| Crystal | Symmetry | Case | Functional | Remark | Result |
|---|---|---|---|---|---|
| PdP2 | C2/c | (001) surface, 12.4 Å film | r²SCAN | doubtful: it includes the strain energy of another functional's geometry | surface formation energy 1.72 J m-2 |
| H<sub>4</sub>Li<sub>4</sub>Rh | I4/m, #87 | (0 0 1) face, slab thickness = 8.1 Å | r²SCAN | - | work function Φ 2.99 eV |